formula  case  method  remark  result
1T-iridium ditelluride  -  RPBE + Boltzmann transport with electron-phonon scattering  the same calculation in r2SCAN missed its lab check on Hall coefficients for a constant mean free path; without dispersion, so weakly bound layers or chains may lie too far apart  ordinary weak-field Hall coefficient at 295 K (negative if electron-like) (field along a) -0.319 ×10⁻¹⁰ m³/C; ordinary weak-field Hall coefficient at 295 K (negative if electron-like) (field along c) -2.01 ×10⁻¹⁰ m³/C; ordinary weak-field Hall coefficient at 295 K (negative if electron-like) (averaged over directions) -0.883 ×10⁻¹⁰ m³/C; phonon-limited Hall mobility at 295 K (from the means over directions) 1.2 cm²/(V s)
Br in place of one Mo atom in the top plane of the stepped Mo(321) surface  Br relaxes off the site  rev-vdW-DF2  -  height of Br above the clean surface's top atoms 1.35 Å; displacement of Br from the lattice site 2.02 Å; distance from Br to the nearest Mo 2.64 Å; Bader charge of Br -0.56 e; largest displacement of a host atom 0.17 Å
reaction Ru(CH3CH)Cp(CO)2* → RuCp(CO)2* + CH3CH* on Ru(10-15)  -  rev-vdW-DF2  this method missed its lab check  activation barrier from the adsorbed reactant 0.01 eV
C54 titanium disilicide  Ag at the Ti position  RPBE  not checked against measurements  lowest principal value of the elastic dipole (positive if it expands the crystal) 1.4 eV; middle principal value of the elastic dipole (positive if it expands the crystal) 5.6 eV; highest principal value of the elastic dipole (positive if it expands the crystal) 5.8 eV
c-boron arsenide  vacancy on the As sublattice, q = +1, no scattering by free electrons or holes  HSE06 (partly with r2SCAN force constants) + T-matrix and Boltzmann transport  the same calculation in r2SCAN missed its lab check on dopants that give free carriers; rough, as it's largely extrapolated to long waves; from a small supercell, whose images affect the defect strongly; a lower structure may have been missed; this charge state may not be the stable one  lattice thermal conductivity at 300 K (1e21 defects/cm³) 31.5 W/(m K)
amorphous In-Ga-O with In:Ga = 3:1  Ga atom (bonded to 4 O; 3.18 Å from the defect) at interstitial H (charge -1; as H on metal; nearest metals In at 1.8 Å, In at 1.9 Å, Ga at 2.8 Å, Ga at 3.2 Å and In at 3.5 Å)  DFT (r2SCAN)  such values missed their lab check; a learned potential made the glass; usually not the lowest form at this charge  quadrupole coupling C_Q of ⁷¹Ga -20.0 MHz; field-gradient asymmetry η 0.31
conversion of Al(N(CH<sub>3</sub>)<sub>2</sub>)2* and Ti(CH<sub>3</sub>)Cl<sub>3</sub>* to Al(N(CH<sub>3</sub>)<sub>2</sub>)2Cl* and Ti(CH<sub>3</sub>)Cl<sub>2</sub>* on aluminum-terminated γ-TiAl(110)  -  harmonic transition-state theory on r2SCAN+rVV10//rev-vdW-DF2  the same calculation in rev-vdW-DF2 missed its lab check on barriers; close to its periodic image, so may depend on the cell's size; a lower minimum lies just before the saddle; the slab's lower magnetic state isn't used  log10 of the forward rate constant in s⁻¹ (200 °C, per site at unit coverages) 6.6; log10 of the forward rate constant in s⁻¹ (300 °C, per site at unit coverages) 7.8; log10 of the forward rate constant in s⁻¹ (400 °C, per site at unit coverages) 8.6
interstitial O in amorphous In-Ga oxide (In:Ga = 1:2)  at a site where it rests at charge 0 as a peroxide ion, with O bonded to Ga at 1.95 Å, In at 2.36 Å, and O bonded to Ga at 1.91 Å, In at 2.17 Å  hybrid DFT (HSE06)  a learned potential made the glass; not checked against measurements, and a related check on crystals missed; one site in one model; includes a lasting rearrangement of the glass  transition level above valence band (0/-2) 1.45 eV
polar Pca2₁ phase of Hf<sub>0.5</sub>Zr<sub>0.5</sub>O<sub>2</sub> with 6.25 cat.% Si  (001) film, -3% epitaxial strain, one Hf<sub>15</sub>Zr<sub>15</sub>Si<sub>2</sub>O<sub>64</sub> SQS supercell  DFT (PBEsol)  not checked against measurements  calculated band gap (counting any defect levels) 3.9 eV
non-crystalline Ga<sub>2</sub>O<sub>3</sub>  Ga atom (bonded to 5 O at 1.83 to 2.11 Å), defect-free quenched configuration #2  DFT (r2SCAN)  such values missed their lab check; a learned potential made the glass  quadrupole coupling C_Q of ⁷¹Ga 13.4 MHz; field-gradient asymmetry η 0.83
(C_O + F) near the a-SiO<sub>2</sub>/a-InGaZnO<sub>4</sub> interface (model 2)  6.6 Å from interface 1 on the amorphous InGaZnO<sub>4</sub> side  DFT (r2SCAN)  one site in one model; includes a wider rearrangement of the stack; an unsure charge correction; not checked against measurements  binding energy (positive if bound) relative to a free F atom (charge +3 before and after) 5.89 eV; binding energy (positive if bound) relative to a free F atom (Fermi level at the VBM of amorphous InGaZnO4) 2.55 eV; binding energy (positive if bound) relative to a free F atom (Fermi level at mid-gap of amorphous InGaZnO4) 3.31 eV; binding energy (positive if bound) relative to a free F atom (Fermi level at the CBM of amorphous InGaZnO4) 4.06 eV
non-crystalline InGaZnO<sub>4</sub>  O atom (bonded to 1 In, 1 Ga and 1 Zn; to 2 In, 1 Ga and 1 Zn without the defect; 3.05 Å from the defect) at interstitial H (charge -1; as a hydroxyl; nearest metals Zn at 2.3 Å, Zn at 2.5 Å, Zn at 2.6 Å, In at 2.7 Å and Ga at 3.3 Å)  LAK on r2SCAN geometries  such values missed their lab check; a learned potential made the glass; it may ionize in a larger cell; metals trap two of the electrons, and in HSE06 such forms are almost never as stable as charge +1  quadrupole coupling C_Q of ¹⁷O 4.82 MHz
gas-phase reaction BH2(iPr) → BH3 + propene  -  r2SCAN-D4//PBE0-D3(BJ)  not checked against measurements  reaction enthalpy at 298 K 131.4 kJ/mol
splitting of adsorbed Ta(NH)I into adsorbed TaNI and one hydrogen adatom on the nitrogen-terminated (10-11) plane of epsilon-phase TaN  -  RPBE//rev-vdW-DF2  this method puts whole depositions too far uphill  reaction energy (each species adsorbed separately) -0.49 eV
Si(110) with a single hydrogen atom chemisorbed on each first-layer silicon atom  etch step (*Si)(*SiH)2SiH + H2(g) → (*Si)(*SiH)SiH2 + *SiH2 (H2 breaking the Si-Si chain bond), lateral cell size: 1.25 nm²  HSE06-D3(BJ)//r2SCAN+rVV10 with a ωB97M-V cluster correction  not checked against measurements  adsorption energy before reaction (negative if bound) -0.04 eV; reaction energy (from the separated reactants to the product) 0.65 eV
CF<sub>2</sub> adsorbed on OH-terminated amorphous SiO<sub>2</sub> (4.1 OH nm⁻²)  coverage 0.69 per nm², reacted: its C on 1 O and 1 Si, inserted into a surface bond, and in the surface 1 Si-O bond opened  RPBE-D3//r2SCAN+rVV10  the same calculation in r2SCAN+rVV10 missed its lab check; one small patch, and a learned potential made the glass; the surface is metastable, as it has a lower form; other products may be lower  reactive adsorption energy from the gas (negative if exothermic) -1.45 eV
gas-phase EI fragmentation RuO<sub>2</sub>Br<sub>2</sub> + e⁻ → [RuOBr<sub>2</sub>]⁺ + O + 2e⁻  -  PBE0-D3(BJ)//ωB97X-D3(BJ)  not checked against measurements  thermochemical threshold energy at 0 K 13.07 eV
amorphous In-Ga-Zn oxide (In:Ga:Zn = 1:1:2)  Zn atom (bonded to 3 O; to 4 O without the defect; 3.72 Å from the defect) at an O vacancy holding one H (charge -1; as H on metal; the missing O was bonded to 3 In and 1 Zn; nearest metals Zn at 1.9 Å, In at 2.2 Å, In at 2.6 Å, In at 3.1 Å and Zn at 3.7 Å)  DFT (r2SCAN)  not checked against measurements; a learned potential made the glass; metals trap two of the electrons, and in HSE06 such forms are almost never as stable as charge +1; includes a lasting rearrangement of the glass; without the cell's charged background, about 0.2 eV higher per unit of positive charge; with the core hole its sign may differ  initial-state Zn 1s binding-energy shift (relative to its element's mean in the defect-free film) 0.60 eV; initial-state Zn 1s binding-energy shift (relative to the same atom without the defect) -0.19 eV
SiOC(CH<sub>3</sub>)(CHC(CH<sub>3</sub>)(O))/Co(0001)  -  rev-vdW-DF2  some starts fell apart, so it may be short-lived  shortest bond from adsorbate C to surface Co 2.06 Å; shortest bond from adsorbate O to surface Co 2.01 Å; shortest bond from adsorbate Si to surface Co 2.19 Å; longest C-C bond length within the adsorbate 1.51 Å; longest C-O bond length within the adsorbate 1.38 Å; O-Si bond length within the adsorbate 1.69 Å
reaction CH<sub>3</sub>CH(CH<sub>3</sub>)NCH* + O* → CH<sub>3</sub>CH(CH<sub>3</sub>)NC* + OH* on the Ni(111) surface  -  harmonic transition-state theory on r2SCAN+rVV10//rev-vdW-DF2  the same calculation in rev-vdW-DF2 missed its lab check on barriers  log10 of the forward rate constant in s⁻¹ (200 °C, per site at unit coverages) 1.2; log10 of the forward rate constant in s⁻¹ (300 °C, per site at unit coverages) 3.4; log10 of the forward rate constant in s⁻¹ (400 °C, per site at unit coverages) 5.0; log10 of the backward rate constant in s⁻¹ (300 °C, per site at unit coverages) 2.0
gaseous TeO2(OH)  name: hydroxodioxotellurium  binary-encounter-Bethe (BEB) theory on Hartree-Fock orbitals with an ωB97M-V threshold  not checked against measurements  electron-impact ionization rate coefficient (Maxwellian electrons, kT = 2 eV) 7.9e-17 m³/s; electron-impact ionization rate coefficient (Maxwellian electrons, kT = 3 eV) 8.4e-16 m³/s; electron-impact ionization rate coefficient (Maxwellian electrons, kT = 5 eV) 6.9e-15 m³/s; electron-impact ionization rate coefficient (Maxwellian electrons, kT = 10 eV) 4.3e-14 m³/s
CH<sub>3</sub>CH(CH<sub>2</sub>)CH<sub>3</sub> adlayer on Al-terminated Al<sub>3</sub>Ta(110)  periodic surface cell of 1.4 square nanometres  RPBE//rev-vdW-DF2  not checked against measurements; at best metastable in rev-vdW-DF2; may be far too high, as forms that rebuild the surface were set aside  mean formation energy per adsorbate (6.5 per nm², against CH4(g) and H2(g)) 5.04 eV
the aqueous cleavage of the In-N bond of [In(OH)3-NH2]⁻ (a cluster model of InN in an alkali) by HF  3 further explicit waters, etchant at 1 mol/L, a path on which the metal first binds the new group  LC-ωPBE-D3(BJ)/SMD//B3LYP-D4  this method missed its lab check; the metal has fewer neighbors than in many solids, so may react far more easily than its film; the metal may hold too few waters; ωB97M-V's barriers on metals are below measured ones  Gibbs energy barrier at 25 °C (largest rise from the reactants or any minimum reached first) 39.8 kJ/mol; log10 of the Eyring rate per bond in s⁻¹ (25 °C, 1 mol/L of etchant) 5.8
CoSi<sub>2</sub>(111) without adsorbates, its outer trilayer consisting of one Co plane between two Si planes  O atom (in CHO; bonded to C, and to Si of the surface) of reacted HCOOH (split into OH (on Si) and CHO (on Co and Si)), θ = 0.91 nm⁻²  RPBE ΔSCF on r2SCAN+rVV10 geometries  not checked against measurements; other products may be lower  core-level O 1s binding-energy shift (relative to O bonded to C in gaseous HCOOH, after adding the adsorbate-free surface's work function) -2.03 eV